Calculated properties

Task: estimate the GGA-PBE result for Li10Ca3Fe2 (space group No. 194).
Answer: average volume per atom 21.9 Å3/atom